DFT results

According to r2SCAN meta-GGA, wz-Zn0.67Mg0.33O with La and compensating vacancies on 4.17% and 2.08% of the cation lattice sites, respectively (no applied stress, one SQS realization with cell contents Zn29Mg16La2O48) (remark: not checked against measurements) has a static permittivity perpendicular to c (at fixed strain) of 7.90 and a static permittivity along c (at fixed strain) of 9.92.

At the DFT (PBEsol) level, wurtzite GaN with Ca on 8.33% of the cation sites and Ti on 8.33% of the cation sites ((0001) film at 0% biaxial strain, one quasi-random Ga40Ca4Ti4N48 cell) (remark: not checked against measurements) shows a static permittivity perpendicular to c (at fixed strain) of 11.37 and a static permittivity along c (at fixed strain) of 13.94.

According to DFT-LDA, calcium-doped wurtzite Zn0.67Mg0.33O (16.7% of cation sites) (no applied stress, one SQS realization with cell contents Zn24Mg16Ca8O48) (remark: not checked against measurements) has a static permittivity perpendicular to c (at fixed strain) of 7.42 and a static permittivity along c (at fixed strain) of 9.06.